r2SCAN gives Hf₆Fe₅Rh in Immm an electric field gradient Vzz at Rh of -1.65 ×10²¹ V/m² and an asymmetry parameter η of the Rh EFG tensor of 0.63.